Computed values

| Crystal | Symmetry | Case | Theory | Remark | Result | expt. |
|---|---|---|---|---|---|---|
| Ni₂CrO₅ | I4₁/amd | - | r2SCAN+U | - | density 4.47 g/cm³ | - |
| Ca₂ZnAl₃ | R-3m | - | r2SCAN | - | calculated band gap 0.00 eV | - |
| PbF₂ | P31m | - | HSE06 | - | calculated least direct gap 4.60 eV; density 8.42 g/cm³; energy above competing phases 42 meV/atom | PbF2 (cubic, Fm-3m): band gap 5.0 eV; PbF2 (phase not stated): density 8.24 g/cm³ (293 K, one of two values) |
| LiBaInSb2 | I-4m2 | no spin | r2SCAN | - | formation energy -0.83 eV per atom | - |
| SrCuScS₃ | Cmcm | - | HSEsol | - | volume 19.4 Å³ per atom | - |
| PbReO4Cl | Pmn21 | - | HSE06 | - | calculated band gap 4.38 eV | - |
| SrNbF₆ | Fm-3m | - | r2SCAN | the magnetic order is undecided | largest atomic moment 0.48 μB; magnetisation 0.00 T; lead of parallel spins over the best other order -1 meV per magnetic atom | - |
| VO₂ | Pbca | - | HSE06 | - | calculated band gap 1.89 eV | VO2 (monoclinic M1, P21/c): band gap 0.7 eV (approximate, insulating phase below 68 C) |
| Li₃NiCoO₅ | P-1 | - | r2SCAN+U | - | density 4.56 g/cm³; energy above competing phases 30 meV/atom | - |
| B2 PdAl (110) | - | - | r2SCAN | - | work function 4.84 eV | - |
| LiNbO₃ | I4/m | - | r2SCAN | - | density 2.71 g/cm³; energy above competing phases 194 meV/atom; cohesive energy 5.91 eV/atom | LiNbO3 (R3c): density 4700 kg/m³ (single crystal, trigonal 3m) |
| LiOH·H2O | C2/m | - | HSE06 | - | calculated band gap 6.62 eV | - |
| LiPt₃B | P-62m | - | PBE | - | formation energy -0.52 eV per atom | - |
| KZn₂Si₂ | I4/mmm | - | PBE | - | volume 19.8 Å³ per atom | - |
| Li₂ThSe₃ | C2/m | - | rev-vdW-DF2 | - | formation energy -1.52 eV per atom | - |
| Li₃Cr₂O₅ | P1 | - | PET-OMat, harmonic (on a structure that the potential relaxed and DFT didn't) | - | lowest optical phonon at Γ (negative if imaginary) by a learned potential 173 cm⁻¹; highest phonon at Γ without the LO shift by a learned potential 625 cm⁻¹; lowest phonon among the waves that double the cell (negative if imaginary) by a learned potential 92 cm⁻¹; most imaginary phonon (negative, or 0 if there is none) by a learned potential 0 cm⁻¹; top of the phonon spectrum by a learned potential 665 cm⁻¹; mean phonon frequency by a learned potential 370 cm⁻¹ | - |
| Na3Cr4O8 | R-3m | - | r2SCAN | - | magnetic moment 0.73 μB per atom | - |
| SrBe₂N₂ | P-3m1 | - | r2SCAN+rVV10 | - | bulk modulus 145 GPa | - |
| LiRhSiO4 | Imma | - | r2SCAN | - | formation energy -2.10 eV per atom | - |
| UHf2ZrN4 | P-3m1 | - | r2SCAN | - | volume 12.5 Å³ per atom | - |
| YbYSc₂O₆ | P2₁/m | - | r2SCAN | - | volume 12.1 Å³ per atom | - |
| LuPtAl | P-62m | - | PBE | - | density 11.49 g/cm³; energy above competing phases 27 meV/atom; cohesive energy 5.50 eV/atom; states at Fermi level 0.61 per eV per atom | - |
| SrRh₆Sb₄ | P-6m2 | - | r2SCAN | - | density 9.76 g/cm³; cohesive energy 4.66 eV/atom; states at Fermi level 0.53 per eV per atom | - |
| Fe₂OF₄ | C2/m | - | r2SCAN+U | - | largest atomic moment 3.92 μB; magnetisation 0.00 T; lead of parallel spins over the best other order -195 meV per magnetic atom | - |
| K2TaBr6 | I4/mmm | - | r2SCAN | - | formation energy -1.48 eV per atom | - |
| Cs3FeCl5 | Cmcm | - | r2SCAN+U | - | largest atomic moment 3.57 μB; magnetisation 0.00 T; lead of parallel spins over the best other order -2 meV per magnetic atom | - |
| IrB | I4₁md | - | r2SCAN | - | volume 10.6 Å³ per atom | - |
| Cs₂NaInI₆ | Fm-3m | - | HSE06 | - | calculated least direct gap 1.57 eV | - |
| Na₃MnF₆ | P-1 | - | r2SCAN+U | - | formation energy -2.95 eV per atom | - |
| hexagonal K2SiF6 | P63mc | - | G₀W₀@r2SCAN (without spin-orbit coupling, for such light atoms) | - | calculated least direct gap by G0W0 with spin-orbit coupling 12.76 eV; calculated excess of the least direct gap over the band gap by G0W0 with spin-orbit coupling 0.00 eV | - |
| Ba₂La₂Cu₂ZnSiO₁₀ | Cc | - | r2SCAN | - | calculated band gap 0.94 eV | - |
| MgMn5Te8 | P-3m1 | - | HSE06 | - | density 5.61 g/cm³ | - |